First-principles data

According to HSE06, Be substituting for Mg in MgO2 in Pa-3 (1 in 16) has a lattice constant a of 4.798 Å, a mean distance from the doped site to its 6 nearest neighbours of 1.909 Å and a change in volume per atom of -2.168 %.

At the WC level, W2AgCuAl8 in P312 shows a density of states within about 0.4 eV of the Fermi level of 0.501 states/eV per atom.

According to r²SCAN, a cobalt dopant on a palladium site (next to 8 Pd and 4 Ti) in ScTiPd6 in No. 123 (1 in every 24 substituted) has a lattice constant a of 3.936 Å, a lattice constant c of 7.803 Å, a mean distance from the doped site to its 12 nearest neighbours of 2.717 Å and a change in volume per atom of -0.602 %.

According to r2SCAN+rVV10, a (001)-oriented MgRh2Si surface in No. 63 (film 14.0 angstroms in thickness) has a work function of 4.03 eV.

According to PBEsol, neutral antisite aluminum on the cobalt sublattice in Sc2CoAl3 in No. 194 (supercell size: 36 atoms, reference: pure elements) has a defect formation energy of 0.44 eV.

At the PBEsol+SOC level, a (100)-oriented CrB-type manganese monoboride surface (film 8.7 angstroms in thickness) shows a net moment of 1.06 μB/atom.

According to BEEF-vdW, a zinc dopant on a niobium site (site 2 of 3) in 4H-niobium diselenide in No. 187 (1 in every 12 substituted) has a density of states within about 0.4 eV of the Fermi level of 0.757 states/eV per atom.

According to SOGGA, YAu3Ga2 in P-1 has a density of states within about 0.4 eV of the Fermi level of 0.353 states/eV per atom.